Calculations on the Ba1 In1 Rh2(10-10) surface in P63/mmc, no. 194 (thickness t = 8.0 Å) with DFT (r2SCAN) yield a WF of 2.96 eV.